When RbBa₄Sb₃O (No. 140) is calculated with r2SCAN+rVV10, the modulus of rigidity is 18.1 GPa, the tensile modulus is 44.7 GPa, the Poisson ratio is 0.24, the ρ is 5.11 g/cm^3, the B is 28.2 GPa and the universal anisotropic index is 0.12. When C8H10CuN6S2 (P-1) is calculated with r2SCAN+rVV10, the ΔH_f is 0.0 eV atom⁻¹. When Y₂IrGeSi (No. 12) is calculated with DFT-r2SCAN, the Drude plasma frequency is 2.30 eV, the √⟨v_F²⟩ is 3.22 ×10⁵ m/s, the λ × ρ_0 is 32.4 ×10⁻¹⁶ Ω m², the minimum unscreened plasma frequency is 1.99 eV, the largest principal plasma frequency is 2.45 eV and the product of resistivity and electron mean free path along the most favourable axis is 27.9 ×10⁻¹⁶ Ω m². We ran DFT-r2SCAN on Pt₂SbAs (No. 156) and found that its width of the hyperbolic frequency range is 0.00 eV and its average interband ε₂ between 800 and 2500 nm is 29. We ran r2SCAN+rVV10 on BaAg2AuBr8 (P-1) and found that its Br 4p orbital occupancy per atom is 5.5 and its occupied Br 4p band center relative to the Fermi level is -2.48 eV. When HfFeIr4Zn2 (P4/mmm) is calculated with DFT-r2SCAN, the interband part of Im ε(ω) at a photon energy of 0.5 eV is 21, the interband part of Im ε(ω) at a photon energy of 0.75 eV is 18, the interband part of Im ε(ω) at a photon energy of 1 eV is 19, the interband part of Im ε(ω) at a photon energy of 1.25 eV is 23, the interband part of Im ε(ω) at a photon energy of 1.5 eV is 31 and the interband part of Im ε(ω) at a photon energy of 2 eV is 25. When Sr₂Pt₂In (No. 71) is calculated with DFT-r2SCAN, the average net Bader charge per Sr atom is 1.34 e, the average net Bader charge per Pt atom is -1.36 e and the average net Bader charge per In atom is 0.03 e. When Gd₂AlGe₂ (No. 15) is calculated with DFT-r2SCAN, the logarithmic derivative of the magnetic moment with respect to volume is 0.02 and the B is 81.4 GPa. We ran r2SCAN+rVV10 on C₁₀H₁₀Li₂O₈S₂ (No. 14) and found that its S 3p orbital occupancy per atom is 1.5 and its normalized first moment of the occupied S 3p projected density of states about the VBM is -7.25 eV. When LaRhPtAl₂ (No. 129) is calculated with DFT-r2SCAN, the DOS(E_F) is 0.49 per eV per atom. We ran r2SCAN+SOC on In₂SiF₆ (No. 186) and found that its spin splitting of the valence band is 2 meV, its spin-splitting energy ΔE (CB) is 13 meV and its conduction-band spin-splitting constant α is 0.13 eV Å. When C₁₄H₁₁ClN₂OS (No. 2) is calculated with r2SCAN+rVV10 shifted to the HSE06 gap, the RI (long-wavelength limit) is 1.85, the electronic contribution to the dielectric constant is 3.42, the refractive index at 589 nm is 1.91, the static electronic birefringence is 0.290, the birefringence at 589 nm is 0.332 and the Abbe no. is 18.